DFT results

zinc-blende InP [F-43m], (110) surface, 16.6 Å film; PBEsol; ionization potential (IP) 5.17 eV; vs experimental value: ionisation energy = 5.68 eV (single crystal, (110) face, photoelectric threshold)
scheelite LaNbO4, Sr dopant on a La site, 1 of 4 replaced; PBE (remark: doubtful: it relaxed to a cell whose proportions differ from the given one's by over 8%); net spin magnetisation per cell 0.999 μ_B; largest on-site spin moment 0.069 μ_B
Mn2CoNi [P4/mmm], (110) surface, 4.0 Å film; PBEsol; mean NN distance 2.383 angstrom; height difference between the highest and lowest nuclei in the film 2.112 angstrom; shortest interatomic distance 2.377 angstrom
YAlO3 [R32], neutral Y interstitial, 40-atom cell, from the pure elements; r2SCAN; energy of formation 3.47 eV